Computed values

lanthanum lutetium niobium oxide LaLuNb2O8 (space group P2), fluorine atom occupying an oxygen lattice site (F_O) (site 1 of 4), 1 out of 16; DSH (remark: doubtful: the cells may differ in a second way, such as a distortion that only some of them made, so their differences needn't come from the stated change); calculated largest energy gap near the Fermi level: 3.265 eV; calculated HOMO-LUMO energy gap ΔE_HL: 2.488 eV
intermetallic FePt2Ga (space group I4/mmm), (100) facet, film 3.9 angstroms in thickness; PBEsol; magnetic moment: 0.9 μB/atom